Simulation summary

Br4Cl2K2Np (space group C2/m) | r2SCAN+rVV10 | net magnetization 0.00 μB per atom
CoPa2S6 (space group P2_1/c) | r2SCAN | minimum cobalt–sulfur bond distance d_min 2.27 angstrom | minimum protactinium–sulfur bond distance d_min 2.64 angstrom
Cl6IrLiRb2 (space group P-3m1) | r2SCAN+rVV10 | electron eff. mass (ab plane) 1.0 m_e | electron mass parallel to the c-axis 9.5 m_e
Lu2Ru2O7 (space group Fd-3m) | r2SCAN | Pugh's ratio B/G 2.18 | longitudinal speed of sound 6.33 km/s | transverse speed of sound 3.38 km/s | mean acoustic wave velocity 3.77 km/s | Debye temp. 497 K | κ_L,min 1.4 W m-1 K-1